DFT results

With r²SCAN+rVV10//rev-vdW-DF2, we obtain for the reaction Ru(CH3)Cp(CO)2* → Ru(CH3)(CO)2* + (Cp)* on Ru(0001) precovered with 10.1 O per nm² (1.59 nm² cell) (remark: the same calculation in rev-vdW-DF2 missed its lab check on clean surfaces' barriers; DFT didn't follow the whole path) a forward activation barrier from the adsorbed reactant of 2.48 eV and a transition-state energy relative to the gas-phase reactant of 0.65 eV. Calculations on the removal of one surface atom as Si(g) on initially clean, unterminated 4H-SiC(11-20) after adsorbing 0.9 nm⁻² of S (1.07 nm² cell) with rev-vdW-DF2//r²SCAN+rVV10 (remark: not checked against measurements; an upper bound) yield a ΔE_removal at the most favorable site found, with any ligands drawn from the surface of 7.41 eV. With HISS, we obtain for Nb replacing Hf paired with In replacing Hf in monoclinic HfO2 (net spin 0 μB at charge 0 and 1 μB at charge -1) a ΔQ (0/-1) of 1.33 amu^½ Å and a ΔR_max between charge states 0 and -1 of 0.10 Å. Calculations on the Li interstitial paired with Hf replacing Si in alpha-quartz SiO2 (charge 0, spin 1/2, about C2 symmetry) with PBEsol on HSE06 geometries (remark: this charge is never the stable one) yield a combined contribution of all hafnium atoms to the net spin magnetisation of 0.51 electrons, a combined contribution of all lithium atoms to the net spin magnetisation of 0.01 electrons, a combined contribution of all oxygen atoms to the net spin magnetisation of 0.43 electrons and a combined contribution of all silicon atoms to the net spin magnetisation of 0.05 electrons. Calculations on polar orthorhombic (Pca21) Hf0.5Zr0.5O2 with Er on 6.25% of the cation sites and compensating vacancies on 1.56% of the O sites (clamped to the polar phase's (111) plane at -2% biaxial strain, in its own lowest orientation, one quasi-random Hf15Zr15Er2O63 cell) with r²SCAN+rVV10 yield an average effective coordination number of Er of 6.4, a mean bond length at Er sites of 2.232 Å, an average effective coordination number of Hf of 6.7, a mean bond length at Hf sites of 2.117 Å, an average effective coordination number of Zr of 6.6 and a mean bond length at Zr sites of 2.129 Å. With HSE06 on r²SCAN geometries, we obtain for an In atom (neighbours O at 2.03, 2.10 and 2.14 Å; H at 1.74 Å; nearest metal Zn at 3.25 Å; 1.74 Å from the defect) at an O vacancy holding one H (charge -1; as H on metal; the missing O was bonded to 3 In; nearest metals In at 1.8 Å, In at 2.1 Å, In at 2.7 Å, In at 3.5 Å and In at 3.6 Å) in non-crystalline In-Zn oxide of metal composition In:Zn = 2:1 (remark: such values missed their lab check, which had only other elements; a learned potential made the glass; it may ionize in a larger cell; metals trap two of the electrons, and in HSE06 such forms are almost never as stable as charge +1) an indium-115 quadrupolar coupling C_Q of -352 MHz and a ηQ of 0.26. With DD-PBE0 on HSE06 geometries, we obtain for vanadium replacing Mg in MgO (space group Fm-3m, #225) (charge +2, spin 1/2, about D4h symmetry, nucleus: O with 1 V at 1.99 Å and 5 Mg at 2.13 to 2.27 Å, 1.99 Å from the atom with the most spin, mean of 4 alike) a ¹⁷O A_iso of 0.06 MHz, a ¹⁷O anisotropic HFCC A_aniso (A∥ = A_iso + 2A_aniso) of -5.10 MHz, a CQ(¹⁷O) of -2.24 MHz and a site spin magnetisation (Voronoi-cell integration) of 0.019 electrons. With rev-vdW-DF2, we obtain for the band of the scissor of CH2 bonded to two C (2 modes per cell) at the reacting site after the step Ru(chd)(CO)3 → Ru(chd)(CO)2* + CO (chd = 1,3-cyclohexadiene) on β-Si3N4(0001) with 6.0 NH2 and 6.0 NH per nm² (1.5 nm² cell) (remark: such values missed their lab check in r2SCAN+rVV10; the product may have lower forms) an intensity-weighted average harmonic wavenumber of 1458 cm^-1. Calculations on the H interstitial paired with Ti replacing Hf in ordered Hf0.5Zr0.5O2 (space group Pc, #7) (polar orthorhombic phase, Hf and Zr in alternate (001) planes, charge -2, spin 1/2, about C1 symmetry, nucleus: Zr with 7 O at 2.05 to 2.25 Å, 3.42 Å from the atom with the most spin) with HSE06 hybrid DFT yield a site spin magnetisation (Voronoi-cell integration) of 0.002 electrons, a s contribution to the site's PAW-sphere spin magnetisation of 0.001 electrons and a d-projected spin magnetization within the atom's PAW sphere of 0.001 electrons. Calculations on the homogeneous gas reaction in which RhCl3 oxidatively adds CH3CH2I to afford Rh(C2H5)Cl3I with ωB97M-V//ωB97X-D3(BJ) (remark: this method missed its lab check on activation energies; a ground state's spin is unsure; backside and radical paths weren't searched) yield a ΔH‡ (298 K, triplet path, vs. separated reactants) of 39.3 kJ mol⁻¹. With HSE06 on r²SCAN geometries, we obtain for Mg-doped AlSb (F-43m, 5.4×10²⁰ cm⁻³, 3.12% of Al sites substituted) (periodic array of neutral dopants, at the undoped r2SCAN+rVV10 lattice, no spin-orbit coupling) (remark: not checked against measurements) a ratio of free-hole concentration to dopant concentration of 1 and a calculated intrinsic band gap of the host material of 1.739 eV. Calculations on the reaction Si-O + H2 → Si-H + H-O of one molecule with one Si-O bond in amorphous Hf2Si2O5N2 (at one 1.66 Å bond picked as typical, with the attacked Si bonded to 2 O and 2 N, and the leaving O to 1 Si and 2 Hf at angles of 92° and 97° to the bond) with rev-vdW-DF2 on r²SCAN+rVV10 geometries (remark: not checked against measurements; a learned potential made the glass; the search is unsure in glasses with a metal) yield an energy of the molecular precursor state relative to the gas-phase molecule plus the empty glass of 0.91 eV. With DFT-LDA, we obtain for Mg+W co-substituted rocksalt GaN (cation-site fractions: 37.5% Mg, 12.5% W) (stress-free, one quasi-random Ga24Mg18W6N48 cell) (remark: the same calculation in HSE06 missed its lab check) a calculated VBM–CBM gap (counting any defect levels) of 1.27 eV. With r2SCAN meta-GGA, we obtain for the Si vacancy (V_Si) near the SiO2/4H-SiC(1-100) interface (3.8 Å into the 4H-SiC from interface 2, at a site bonded to 4 C) (remark: one site in one model; the defect moves or rebonds away from this site; the same calculation in HSE06 missed its lab check) a +2/+1 CTL referenced to the 4H-SiC VBM of 0.84 eV, a +1/0 CTL referenced to the 4H-SiC VBM of 1.51 eV and a 0/-2 CTL referenced to the 4H-SiC VBM of 1.76 eV. With r²SCAN on r²SCAN+rVV10 geometries, we obtain for intact adsorbed Ti(NMe2)4 on clean GaAs(110) (coverage 0.74 per nm²) a ΔE_vac (adsorbate-covered minus adsorbate-free surface) of -1.48 eV. Calculations on the H interstitial paired with Y replacing Al in wurtzite AlN (space group P6_3mc, #186) (charge +1, atom: N with 1 H at 1.02 Å, 3 Al at 1.95 to 1.98 Å and 1 Y at 2.21 Å, 1.0 Å from the defect) with PBEsol ΔSCF on r²SCAN geometries (remark: such values missed their lab check) yield a N 1s core-level shift relative to the perfect crystal of 1.83 eV. Calculations on the dissociation of adsorbed HI into adsorbed H and I on Mo(110) with 4.5 preadsorbed N(CH3)2 per nm² (1.12 nm² cell) with RPBE//rev-vdW-DF2 (remark: the layer rearranges into a higher form than its reference, and a lower one may exist; the clean surface was searched harder than the layer; the saddle is mainly another motion than the bond's breaking; the clean surface's value is doubtful) yield a coverage-induced shift of the transition-state energy from its clean-surface value, both relative to the gas phase of 1.14 eV. With r²SCAN on r²SCAN+rVV10 geometries, we obtain for one H2 molecule in amorphous phase of HfAl2O5 (at one cell's bottleneck, in a ring of 3 Al, 2 Hf and 5 O atoms, centred 1.85 Å from the nearest atom of the undisturbed glass, closest contact H to O 1.79 Å) (remark: not checked against measurements; a learned potential made the glass; for the intact gas, which may also react with the glass) a gas permeation barrier, taken as the maximum insertion energy along the easiest path through the glass with respect to the free gas of 1.50 eV and an overall diffusion barrier along the optimal minimum-energy path (MEP) through the glass, referenced to the lowest-energy site of 1.25 eV. With BEEF-vdW on rescaled rev-vdW-DF2 geometries, we obtain for inward diffusion of S at the Si-terminated (011) surface of RhSi in the MnP structure (axes b < a < c, 1.3 S atoms/nm², from its most stable site up to 2.15 Å deep to that 2.15 to 4.3 Å deep) (remark: not checked against measurements; metastable, as a structure with a displaced host atom lies over 1 eV lower; a whole plane shifted sideways, so it may depend on the slab's size; a lower route may have been missed; the saddle leads to a state with a displaced host atom; not the effective barrier, as the route passes a lower minimum that would trap the atom) a transition-state energy relative to the initial state, excluding zero-point energy of 1.77 eV. Calculations on a Si dangling bond (backed by three Si, a model of the Pb1 centre) with added CH3 near the interface of Si4O5N2/Si(001) interface (1.1 Å into the Si from interface 2) with r2SCAN meta-GGA (remark: one site in one model; the site was built around H, so may be tight; a lower structure may be missing; its depth differs with its charge; not checked against measurements) yield a BE relative to a free CH3 radical (positive = bound), charge state 0 initial and final of 1.63 eV, a CH3 dissociation energy to the free CH3 radical, Fermi level at the valence-band edge of silicon of 1.63 eV, an E_bind (gas-phase CH3 radical reference, >0 = bound), EF at midgap of Si of 1.63 eV and a binding energy of CH3 relative to the free radical (positive = bound), Fermi energy at the Si conduction band edge of 1.63 eV. With r²SCAN+rVV10, we obtain for an IrAl(001)/PbZr0.5Ti0.5O3(001)/IrAl(001) capacitor (P4mm film, Ir-terminated electrodes) under short-circuit boundary conditions (16 cation planes thick, ending in (Zr,Ti)O2 below and PbO above, ordered alloy, CsCl-type IrAl strained to fit the film, abrupt single-domain model, polarized away from the top interface) (remark: not checked against measurements; the electrode is strained by up to 5.7%; carriers spilled into the film in r2SCAN+rVV10, so barriers and fields reflect a pinned band edge, not the interface) an electric field across the film thickness (negative when opposing the polarisation) of -4.8 MV/cm. With rev-vdW-DF2, we obtain for an ordered monolayer of the sulfonic acid C6H6O3S (R-SO3H → RSO3* + ½ H2, R = phenyl) on clean Ag(111) (3.97 molecules per nm², 2 per cell) (remark: not checked against measurements) a SAM formation energy per molecule vs the unfunctionalized surface and gas-phase precursor (negative if exothermic) of -1.11 eV, an area-normalised energy of reaction between the uncoated substrate and the vapour (negative when exothermic) of -4.4 eV/nm² and a work function of the unfunctionalized surface of 4.80 eV. With LAK on r²SCAN geometries, we obtain for an O atom (bonded to 2 In and 2 Zn at 1.94 to 2.10 Å) in non-crystalline In-Zn oxide of metal composition In:Zn = 1:1 (defect-free, quenched sample 6) (remark: such values missed their lab check; a learned potential made the glass) a nuclear quadrupole coupling constant C_Q of ¹⁷O of -1.96 MHz. Calculations on Co replacing Ni in Ni2Si (space group Pnma, #62) (the lowest of the inequivalent sites) with PBEsol on r²SCAN geometries (remark: not checked against measurements) yield a solution energy of Co relative to bulk Co and bulk Ni of 0.02 eV.